Within r2SCAN on HSE06 geometries, the complex formed by a substitutional S impurity at the O site and a substitutional W impurity at the Hf site in m-hafnium oxide (charge 0, spin 1, on the O site with 3 Hf at a mean 2.08 Å, about C1 symmetry, nucleus: Hf with 6 O at 2.03 to 2.34 Å and 1 S at 2.39 Å, 4.4 Å from the atom with the most spin) is found to have a Voronoi atomic spin population ρ of 0.021 electrons. Within HISS, interstitial O near the interface of amorphous Al2O3 on bixbyite In2O3(001) (7.5 Å into the bixbyite In2O3 from interface 1, bonded to 1 In + 2 O at charge +2, bonded to 4 In at charge -2) (remark: one site in one model; shallow levels aren't counted; the defect moves or rebonds away from this site; its depth differs with its charge) is found to have a net charge of the most stable defect state at E$_F$ − E$_V$ = 0 in bixbyite In$_2$O$_3$ of 2 e and an equilibrium charge state (E$_F$ at the CBM of bixbyite-type In$_2$O$_3$) of -2 e. Within RPBE//r2SCAN+rVV10, the reaction N(g) → N(surface) on N-adsorbed Nb(110) (θ = 13.0 N/nm², initially adsorbate-free surface) (surface unit cell of 0.92 nm²) (remark: r2SCAN+rVV10 missed its lab check; a rebuilt layer, which a real surface needn't reach) is found to have an average reaction energy from zero to this coverage of -7.12 eV. a free-standing (100) film of 6 cation layers cut from polar orthorhombic (Pca21) ZrO2 (polar axis c, 1×2 cell, bare, doped with 1 Ce for Zr per 51 Å² cell, dopants in the outermost cation layer) was studied in r2SCAN+rVV10 (remark: this method missed its lab check; the doped film is only metastable with the dopants in the middle), where its segregation energy of Ce from the film's middle, negative if favorable equals -0.704 eV per Ce. Within DFT-LDA, HfO$_2$ (polar orthorhombic Pca2₁) doped with In on 6.25% of the cation sublattice and charge-balanced by vacancies on 1.56% of O sites (coherent with the (111) plane of the polar phase at -2% biaxial strain, in its own most stable orientation, one SQS supercell (Hf$_{30}$In$_2$O$_{63}$)) (remark: not checked against measurements) is found to have a pseudocubic lattice parameter, shortest axis of 4.961 Å, an intermediate pseudocubic lattice parameter of 4.979 Å and a longest cell edge in the pseudocubic setting of 5.146 Å. Within r2SCAN+rVV10, an Al atom (bonded to 3 C, and to O of the surface) of intact adsorbed Al(iPr)3 on (101) face of alpha-cristobalite SiO$_2$ carrying 4.9 hydroxyls per square nanometre as single silanols (0.61 nm⁻² coverage) is found to have a smallest bonded Al–C distance of 1.99 Å, a longest Al–C bond of 2.01 Å, a distance from adsorbate Al to the bonded surface O atom of 2.00 Å and a vertical distance above the highest heavy atom of the adsorbate-free surface of 1.8 Å. The etch step *Al + *OH + HI(g) → *Al-I + H2O(g) (HI turning OH into H2O) on slab of AlN(10$\bar{1}$0) with one OH adsorbed at each top-layer Al site and one H at each top-layer N site (0.93 nm² supercell) was studied in RPBE//r2SCAN+rVV10 (remark: not checked against measurements; a higher saddle may lie on the way; no saddle was found; the surface is metastable, as it has a lower form), where its activation energy relative to the start of the reaction path equals 0.32 eV. Within r2SCAN+rVV10, the etch step *AlF2 + HF(g) → *AlF2-F + H (on 1 O) (HF splitting its H-F bond) on amorphous Al2O3 with 7.2 F per nm² (at a site with one Al that starts bonded to F at 1.65, F at 1.72, O at 1.79 and O at 1.82 Å, 1.11 nm² cell) (remark: not checked against measurements; a higher saddle may lie on the way; a lower path may exist; one patch of a glass that a learned potential made; one site of one small amorphous model; the surface is metastable, as it has a lower form) is found to have an activation energy from the adsorbed state of 0.91 eV, a transition state energy E$_{TS}$ referenced to the free reactants of -0.10 eV and a reverse barrier height of 1.00 eV. Within PBEsol on r2SCAN geometries, Co_i in amorphous La$_2$Hf$_2$O$_7$ (total charge +2, E$_F$ halfway between the band edges, sample mean over cells with the metal at each cell's lowest-energy site) (remark: not checked against measurements; a learned potential made the glass; the glass settled further in some cells) is found to have an E$_{sol}$ vs. bulk Co of 1.57 eV and a solution energy referenced to the isolated Co atom of -4.25 eV. Within r2SCAN meta-GGA, Ga on Nb's site in Nb4N3 [I4/mmm] (the lowest of the inequivalent sites) is found to have a QTAIM atomic charge q(Ga) of 0.78 e, a Ga site moment, m(Ga) of 0 μB, an Ω$_{rel}$ of -0.7 Å^3, a shortest gallium-nitrogen distance of 2.25 Å and a shortest gallium-niobium distance of 2.70 Å. Si2Cl6 adsorbed on Si0.5Ge0.5(100), with OH on each dimer's Si and H on its Ge, on alternate sides of the row (coverage 0.82 per nm², intact) was studied in r2SCAN+rVV10 (remark: one random arrangement of the alloy), where its Bader charge on the adsorbate (net, positive for electron loss) equals -0.02 e and its ΔE$_{vac}$ on adsorption equals 0.27 eV. CoH(PF3)4 adsorbed on Co/Si-terminated CoSi(100) precovered with 3.8 I per nm² (1.56 nm² cell) was studied in rev-vdW-DF2 (remark: the search may have missed a lower arrangement of the layer), where its length of the longest Co-P bond within the adsorbed species equals 2.08 Å, its length of the longest F-P bond within the adsorbed species equals 1.60 Å and its d_Co–H of the adsorbed species equals 1.50 Å.